A recoiling O atom in Si2N2O (sinoite structure, axes c < b < a, bonded to 2 Si, 200-atom cell at 0 K, kicked along [-0.25 0.08 -1], 75° from pointing at a bonded neighbour, on a line that passes 0.5 Å from the Si atom 4.8 Å ahead, one trajectory after a recoil of 10.9 eV) was studied in r2SCAN molecular dynamics, where its closest approach between any oxygen atom and any silicon atom in the cell equals 1.57 Å and its minimum Si–Si distance reached in the cell equals 2.47 Å.